Calculated properties

When one adsorbed Pt atom on an Zr(0001) substrate is calculated with r2SCAN+rVV10 (remark: this method missed its lab check on metal adatoms; the slab's magnetism may be an artefact), the E_ad, free-atom reference (negative for exothermic adsorption) is -7.530 eV.

We ran r2SCAN+rVV10 on rev-vdW-DF2 geometries on an ordered monolayer of the carboxylic acid C11H5F17O2 (R-COOH → RCOO* + H*, R = 1H,1H,2H,2H-perfluorodecyl, H* on a surface anion) on clean rutile TiO₂(110) slab (2.61 molecules/nm², 1 per cell) (remark: this kind of calculation missed its lab check; sensitive to the slab's thickness; such changes were mostly too negative) and found that its work function change upon coating (vacuum level shift, no band bending) is -0.22 eV.